Computed values

In₂GaAs₃ in I-4m2, (100) face, film 8.4 angstroms in thickness
functional: PBE
ionization potential: 4.84 eV